{"compound": "MgHgZn2S4", "space_group": "P3m1", "method": "TASK", "electron effective mass [m0]": 0.27}
{"compound": "Sc2HfWO", "space_group": "P4/mmm", "method": "r²SCAN", "formation energy per atom [eV atom⁻¹]": -1.11}
{"compound": "Rb2NaRhH6", "space_group": "P-3m1", "method": "HSE06", "electron effective mass [m0]": 0.90}
{"compound": "Ga2Al2N3P", "space_group": "P3m1", "system": "[1-100] axis strained by +2.4%, remaining dimensions unchanged", "method": "HISS", "DOS within ~0.2 eV of EF [states/eV per atom]": 0.010}
{"compound": "Y2PdZnO6", "space_group": "R-3", "method": "MN12-SX", "calculated band gap Eg [eV]": 3.95}
{"compound": "B1 CdS", "system": "uniaxial strain ∥ [001]: +4.5%", "method": "PET-OMAD-S (machine-learned potential)", "minimum optical phonon frequency ω_min at the Γ point (imaginary modes negative) [cm⁻¹]": -30.70}
{"compound": "MgMn2P2", "space_group": "P-3m1", "method": "PBEsol", "bulk modulus K [GPa]": 113}
{"compound": "Cs3F2Br", "space_group": "P-3m1", "system": "ε_biax = -4.5% in the (10-10) plane, all other strains zero", "method": "PET-OMat-S (machine-learned potential)", "strain energy per atom [meV/atom]": 18.93, "mean biaxial stress (tension positive) [GPa]": -2.180}
{"compound": "Pd2CuSn2", "space_group": "P-3m1", "system": "in the Pd2AgSn2 lattice", "method": "PBEsol", "DOS within ~0.2 eV of EF [states/eV per atom]": 0.306}
{"compound": "ZnSiN2", "space_group": "R3m", "method": "PBEsol", "minimum optical phonon frequency ω_min at the Γ point (imaginary modes negative) [cm⁻¹]": 164.0}
{"compound": "ordered Mg0.125Zn0.875S0.75Se0.25", "space_group": "P3m1", "method": "PBEsol", "bulk modulus K [GPa]": 72}
{"compound": "SrCa5O6", "space_group": "C2/m", "method": "r²SCAN+rVV10", "volume [Å³/atom]": 14.2}
{"compound": "NaFeO3", "space_group": "R-3", "method": "PBEsol", "formation energy per atom [eV atom⁻¹]": -1.40}
{"compound": "ordered In0.2Al0.8P0.8Sb0.2", "space_group": "R3m", "method": "r²SCANh", "calculated minimum vertical band gap [eV]": 1.660}
{"compound": "LuSbI6", "space_group": "C2", "system": "biaxial ε∥ = -1%, (001) plane", "method": "rVV10", "volume [Å³/atom]": 40.9}
{"compound": "CaAlGaTe4", "space_group": "Ama2", "method": "PBEsol", "remark": "doubtful", "mean clamped-ion dielectric constant": 9.855, "static refractive index n(0) averaged over directions": 3.139}
{"compound": "CaFe2Si2", "space_group": "Fmmm", "method": "LDA", "calculated band gap Eg [eV]": 0.00}
{"compound": "NaBaHgSb", "space_group": "F-43m", "system": "in the NaCaHgSb lattice", "method": "HSEsol", "calculated minimum vertical band gap [eV]": 1.076}
{"compound": "VFeSb", "space_group": "F-43m", "system": "uniaxial strain ∥ [001]: +1%", "method": "GW (G₀W₀@PBEsol)", "calculated minimum vertical band gap [eV]": 0.936}
{"compound": "ScNiAs", "space_group": "F-43m", "system": "on the lattice of ScPdAs", "method": "PBEsol", "minimum optical phonon frequency ω_min at the Γ point (imaginary modes negative) [cm⁻¹]": 154.3}
{"compound": "BaAlGaTe4", "space_group": "P-42m", "method": "N12", "volume [Å³/atom]": 34.6}
{"compound": "CsZn4BiAs2", "space_group": "P4/mmm", "system": "[001] axis strained by +2%, remaining dimensions unchanged", "method": "r²SCAN", "calculated band gap Eg [eV]": 0.00}
{"compound": "Li4CaP2", "space_group": "R-3m", "method": "PET-OMat-S+D3(BJ) (machine-learned potential)", "formation energy per atom [eV atom⁻¹]": -0.93}
{"compound": "LiInO2", "space_group": "R-3m", "method": "PBEsol+D3", "remark": "doubtful", "harmonic average of the effective mass of holes over crystal directions [m0]": 1.095}